DFT results

OFR2 predicts that the (110) surface of MoRu3Al2 (P4/mmm) (8.4 Å film) has a WF of 4.70 eV.